GaAl2P3 [Imm2] | WC (remark: doubtful: it includes the strain energy of another functional's geometry) | E_form -0.5 eV per atom
trigonal Ce₂ZrO₆(101̄0) slab [P3̄m1], 6.5 Å thick | PBEsol | E_vac − E_VBM 5.7 eV
monoclinic ScGaAl₂N₄ [Pm], neutral nitrogen self-interstitial (Nᵢ), 32-atom supercell, referenced to the pure elements | r²SCAN | formation enthalpy 3.1 eV
chromium(III) chloride, 2D sheet | PBEsol | E_vac − E_VBM 6.5 eV
tetragonal BaCuGaP₂ [I4̄m2], cadmium substituting for gallium (CdGa), 1/5 substitution | PBE | lattice constant a 4.001 angstrom | lattice constant c 13.31 angstrom | average distance from the dopant site to its 4 nearest neighbors 2.629 angstrom | relative change in volume per atom 1.871 %
Nb6PbSn [Pm-3], neutral Nb-on-Sn antisite, 32-atom cell, from the pure elements | PET-OMat-S (machine-learned potential) | formation enthalpy 0.7 eV
CoAg [P-6m2], (11-20) surface, 8.1 Å film | PBE | total magnetic moment per atom 0.9 μB/atom
rhombohedral Sn₄GeS₃Te₂(010) slab [R3m], 4.2 Å thick | PBEsol | E_vac − E_VBM 4.8 eV
SiGe5N8 [Pm], neutral Ge vacancy (site 1 of 5), 28-atom cell | PBEsol (remark: doubtful: the moment doesn't fit the electron count, so bands are partly filled on this k-mesh) | M_tot per cell 3.671 μB | largest on-site spin moment 0.698 μB
tetragonal gamma-lithium aluminum oxide(001) slab, 7.8 Å thick | HSE06 | electron affinity 2.1 eV
orthorhombic Zr₄CN [Cmmm] | PBEsol | lattice constant a 7.637 angstrom | length of lattice vector b 7.661 angstrom | lattice constant c 3.323 angstrom | density 6.678 g cm⁻³ | mean distance to the closest neighbouring atom 2.266 angstrom | closest atom–atom distance 2.261 angstrom
epsilon-Ti2N [P42/mnm], (001) surface, 9.1 Å film | PBE | surface energy γ 2.7 J/m²